Computed values

* RbAgHfTe3(010) surface (P2_1/m), 6.2 Å film: PW91 work function 4.09 eV
* MgCd4SSe4(100) surface (Imm2), 8.5 Å film: GGA-PBEsol mean distance to the nearest neighbour 2.541 Å, distance between the film's outermost nuclei 7.088 Å, shortest distance between two atoms 2.410 Å